First-principles data

Calculations on a tellurium–selenium defect pair (Te_{Si}–Se_{Si}) in diamond cubic Si (space group Fd-3m) (charge +1, spin 1/2, about C3v symmetry, nucleus: Si with 3 Si at 2.33 to 2.34 Å and 1 Se at 2.41 Å, with the most spin, mean of 3 alike) with HSE06 (remark: probably depends on the cell's size; sensitive to the k-mesh) yield a Voronoi atomic spin population ρ of 0.098 electrons, an atomic s spin population ρ_s (PAW sphere) of 0.003 electrons and a p-projected spin magnetization within the atom's PAW sphere of 0.033 electrons.
With PBEsol on HSE06 geometries, we obtain for a hydrogen–vacancy defect pair (H_{i}–V_{Al}) in theta-Al2O3 (charge -1, spin 1/2, on the Al site with 4 O at a mean 1.77 Å, about Cs symmetry, nucleus: Al with 4 O at 1.73 to 1.79 Å, 3.19 Å from the atom with the most spin) a Voronoi atomic spin population ρ of -0.001 electrons.
Calculations on a titanium–carbon defect pair (Ti_{Hf}–C_{O}) in ordered Hf0.5Zr0.5O2 (space group Pc) (polar orthorhombic phase, Hf and Zr in alternate (001) planes, charge +1, spin 1/2, on the O site with 2 Hf and 1 Zr at a mean 2.11 Å, about C1 symmetry, nucleus: Zr with 6 O at 2.03 to 2.28 Å and 1 C at 2.59 Å, 2.59 Å from the atom with the most spin) with r²SCAN on HSE06 geometries (remark: this charge is never the stable one) yield a Voronoi atomic spin population ρ of 0.087 electrons.
With HSE06, we obtain for Ta on Hf's site next to Y on Hf's site in HfO2 (space group Pca21) (charge -1, spin 1/2, about C1 symmetry, nucleus: Hf with 7 O at 2.03 to 2.24 Å, 3.39 Å from the atom with the most spin) (remark: the electron may be partly the host's own) a Voronoi atomic spin population ρ of 0.006 electrons and an integrated d spin density inside the atomic PAW sphere of 0.006 electrons.
Calculations on a germanium–fluorine defect pair (Ge_{La}–F_{O}) in A-La2O3 (charge -1, spin 1/2, on the O site with 4 La at a mean 2.39 Å, about C1 symmetry, nucleus: La with 7 O at 2.35 to 2.81 Å, 3.9 Å from the atom with the most spin) with HSE06 (remark: this charge is never the stable one) yield a Voronoi atomic spin population ρ of 0.005 electrons, a p-projected spin magnetization within the atom's PAW sphere of 0.001 electrons, an integrated d spin density inside the atomic PAW sphere of 0.003 electrons and a f component of the site's PAW-sphere spin magnetisation of 0.001 electrons.
With DD-PBE0 on HSE06 geometries, we obtain for Be on Si's site next to Be on Si's site in 4H-SiC (space group P63mc) (4H polytype, charge -1, spin 1/2, on the hexagonal site of Si and the hexagonal site of Si, about C1 symmetry, nucleus: Si with 4 C at 1.84 to 1.93 Å, 1.87 Å from the atom with the most spin) a Voronoi atomic spin population ρ of 0.005 electrons.
With r²SCAN on HSE06 geometries, we obtain for a vacancy–tin defect pair (V_{Ga}–Sn_{Ga}) in hexagonal GaN (charge +1, spin 3/2, about Cs symmetry, nucleus: Sn with 4 N at 1.99 to 2.08 Å, part of the defect, 4.67 Å from the atom with the most spin) (remark: the ground state is unsure) a Voronoi atomic spin population ρ of -0.002 electrons.
Calculations on a nitrogen–boron defect pair (N_{O}–B_{Si}) in HfSiO4 (space group I41/amd) (charge -1, spin 1/2, about Cs symmetry, nucleus: Hf with 7 O at 2.11 to 2.36 Å and 1 N at 2.24 Å, 2.24 Å from the atom with the most spin) with r²SCAN on HSE06 geometries yield a Voronoi atomic spin population ρ of -0.009 electrons.
With DD-PBE0 on HSE06 geometries, we obtain for a vacancy–titanium defect pair (V_{Mg}–Ti_{Mg}) in MgO (space group Fm-3m) (charge +2, spin 1, about C2v symmetry, nucleus: Ti with 6 O at 1.88 to 2.10 Å, part of the defect, 4.58 Å from the atom with the most spin) (remark: HSE06, which gave the structure, may spread the hole too far) a Voronoi atomic spin population ρ of -0.001 electrons.
With HSE06, we obtain for a sulfur–gallium defect pair (S_{As}–Ga_{As}) in zinc-blende GaAs (space group F-43m) (charge +1, spin 1, about Cs symmetry, nucleus: Ga with 3 As at 2.44 to 2.47 Å and 1 Ga at 2.52 Å, 2.52 Å from the atom with the most spin) (remark: the ground state is unsure) a Voronoi atomic spin population ρ of 0.160 electrons, an atomic s spin population ρ_s (PAW sphere) of 0.018 electrons, a p-projected spin magnetization within the atom's PAW sphere of 0.113 electrons and an integrated d spin density inside the atomic PAW sphere of 0.015 electrons.
With PBEsol on HSE06 geometries, we obtain for a hydrogen–aluminum defect pair (H_{i}–Al_{Y}) in cubic Y2O3 (space group Ia-3) (charge 0, spin 1/2, on the Y site with 6 O at a mean 2.28 Å, about C1 symmetry, nucleus: Y with 6 O at 2.20 to 2.46 Å, 3.97 Å from the atom with the most spin) (remark: this charge is never the stable one) a Voronoi atomic spin population ρ of 0.012 electrons.
Calculations on Mg on In's site next to P on In's site in zinc-blende InP (space group F-43m) (charge 0, spin 1/2, about C1 symmetry, nucleus: P with 3 In at 2.56 to 2.57 Å and 1 P at 2.64 Å, with the most spin) with DD-PBE0 on HSE06 geometries yield a Voronoi atomic spin population ρ of 0.338 electrons.